Computed values

| crystal | symmetry | functional | avg. Bader charge (Rh) [e] | avg. Bader charge (Ir) [e] | avg. Bader charge (Pt) [e] |
|---|---|---|---|---|---|
| Rh$_{4}$IrPt$_{5}$ | P$\bar{1}$ | r2SCAN meta-GGA | 0.19 | 0.03 | -0.16 |